NaAg₂Br₂I (P3m1), +2% biaxial strain in the (11-20) plane
functional: PBEsol
calculated band-gap energy: 1.14 eV